Simulation summary

gas-phase dissociation Y(OH)(OEt)2⁺ → Y(OH)(OEt)⁺ + OEt | ωB97M-V//ωB97X-D3(BJ) (remark: not checked against measurements; a structure keeps a stray imaginary mode) | dissociation energy (T = 0 K): 1.60 eV
the gas-phase dissociation GaMe(SMe)⁺ → GaMe + SMe⁺ (rearranged) | ωB97M-V//ωB97X-D3(BJ) (remark: not checked against measurements) | dissociation energy (T = 0 K): 3.23 eV
gas-phase dissociation PH2(SMe)⁺ → PH2 + SMe⁺ (rearranged) | ωB97M-V//ωB97X-D3(BJ) (remark: not checked against measurements) | dissociation energy (T = 0 K): 2.01 eV
the gas-phase dissociation YH(OiPr)2⁺ (rearranged) → YH(OiPr) + OiPr⁺ (rearranged) | ωB97M-V//ωB97X-D3(BJ) (remark: not checked against measurements) | dissociation energy (T = 0 K): 3.43 eV
bond cleavage in isolated Cr(C₆H₆)(CO)₂⁻ giving Cr(C₆H₆)(CO)⁻ + CO | ωB97M-V//ωB97X-D3(BJ) (remark: not checked against measurements; a ground state's spin is unsure; spin-contaminated) | dissociation energy (T = 0 K): 1.89 eV
gas-phase dissociation Se(NEtMe)2⁻ (in loosely held pieces) → Se(NEtMe) + NEtMe⁻ | ωB97M-V//ωB97X-D3(BJ) (remark: not checked against measurements) | dissociation energy (T = 0 K): 1.26 eV
gas-phase dissociation MgCp(iPr)⁺ → Mg(iPr)⁺ + Cp | ωB97M-V//ωB97X-D3(BJ) (remark: not checked against measurements) | dissociation energy (T = 0 K): 2.58 eV
the gas-phase dissociation Mn(OH)(acac)⁺ → Mn(OH) + acac⁺ (rearranged), acac: acetylacetonato | ωB97M-V//ωB97X-D3(BJ) (remark: not checked against measurements) | dissociation energy (T = 0 K): 5.15 eV